DFT results

## As$_{3}$GaIn$_{4}$N$_{2}$ [C2/m]
LDA results
electronic DOS in a window of about ±0.4 eV centered on the Fermi energy: 0.362 states/eV per atom

## Cu$_{4}$Pd$_{4}$Pt [I4/mmm]
SOGGA results
electronic DOS in a window of about ±0.4 eV centered on the Fermi energy: 1.013 states/eV per atom